1. clean (110) surface of tungsten, reaction C4H9* → C4H8 + H* at a full inhibitor layer of butanethiol (bound by BuSH → C4H9* + S* + ½ H2; 2.7 per nm²), cell footprint 1.48 nm²: transition-state theory on rev-vdW-DF2//r2SCAN+rVV10 (remark: r2SCAN+rVV10 missed its lab check on layers' densities and losses; the loss may only thin the layer) log10 of the site-normalised net rate (s⁻¹) at 150 °C, parallel reactions not considered 5.4, log10 of the site-normalised net rate (s⁻¹) at 250 °C, parallel reactions not considered 7.8, log10 of the site-normalised net rate (s⁻¹) at 350 °C, parallel reactions not considered 9.5, log10 of the site-normalised net rate (s⁻¹) at 450 °C, parallel reactions not considered 10.6
2. 3C-SiC in F-43m, vacancy of Si, 3C polytype, charge +1, spin 1/2, about C2v symmetry, nucleus: Si with 4 C at 1.85 to 1.90 Å, 1.85 Å from the atom with the most spin, mean of 6 alike: DD-PBE0 on HSE06 geometries (remark: a lower, rearranged state exists; the state is in doubt; may be spin-contaminated) Voronoi spin population of the atom 0.009 electrons
3. a-Al$_2$O$_3$ (7.2 OH/nm²), reaction [C8H17S]* + MoO2Cl2 → Cl* + [C8H17S]MoO2Cl at a full inhibitor layer of 1-octanethiol (bound by OctSH + OH* → C8H17S* + H2O; 4.5 per nm²), less one molecule per cell,, cell footprint 1.11 nm²: optB88-vdW//r2SCAN+rVV10 (remark: not checked against measurements; from a constrained structure, not a true saddle; one patch of a glass that a learned potential made; the slab has a lower form; the true top may be higher) ΔE‡ relative to the separated reactants -0.40 eV, transition-state energy relative to the adsorbed state 0.41 eV
4. InGaZnO$_4$ in P2/m, #10, pair made of an aluminum dopant on a zinc site and an oxygen interstitial, Ga and Zn ordered in rows, charge -1, C1 symmetry, local vibrational mode: the 3rd highest of 5 found about its light atoms, mostly of atoms other than the defect's O and Al: HSE06 at r2SCAN's lattice (remark: its lab check passed, but had no case like this; further local modes may be missing) harmonic wavenumber for a supercell of 84 lattice sites with single-k-point sampling 803 cm-1
5. wurtzite-structure AlN containing 8.33 at.% calcium and 8.33 at.% silicon relative to total cations, (0001)-oriented film at 0% epitaxial strain, biaxial, one Al$_{40}$Ca$_4$Si$_4$N$_{48}$ special quasirandom structure, uniform switching through the hexagonal layered (h-BN-type) phase: r2SCAN+rVV10 (remark: not checked against measurements) ferroelectric switching barrier 467.1 meV per formula unit, reaction energy of polarization switching, E$_{final}$ − E$_{initial}$, without dopant rearrangement 1.9 meV per formula unit, P$_s$ = ΔP/2 along the c axis 132.8 μC/cm²
6. SiO$_2$/4H-SiC (polar faces, model 4), O atom (bonded to 2 Si at 1.64 to 1.67 Å with an angle of 136°; 1.0 Å into the amorphous SiO2 from the interface at the Si face (0001) of 4H-SiC) in a stack: HSE06 ΔSCF (remark: atoms' shifts narrowly missed their lab check; one small model of the interface) O 1s XPS peak shift towards higher binding energy from the average position inside the amorphous SiO$_2$ -0.74 eV
7. a-SiO$_2$ with 4.1 OH/nm², reaction O-H* + SiMe3(NMe2) → O-SiMe2(NMe2)* + CH4 (first ligand exchange), cell cross-section 1.45 nm² parallel to the surface: r2SCAN+rVV10 (remark: one patch of a glass that a learned potential made) change in activation energy on including ZPE, with the adsorbed state as the initial state 0.03 eV, ZPE contribution to the saddle-point energy relative to the separated reactants 0.03 eV, ZPE correction to the adsorption energy of the unreacted adsorbed state 0.00 eV, ZPE correction to the reaction energy, separated reactants → separated products -0.02 eV
8. RhAl in Pm-3m, #221, randomly distributed H interstitials, 11.8 defects per 100 lattice sites, static lattice, directionally averaged: PBEsol + Kubo-Greenwood (remark: not checked against measurements) ρ$_{res}$ 45.8 μΩ cm, concentration-normalised residual resistivity of the defects 3.9 μΩ cm per % of sites